Calculated properties

C18H10Cl2 (space group P-1) was studied in HSE, where its theoretical E_gap equals 1.69 eV.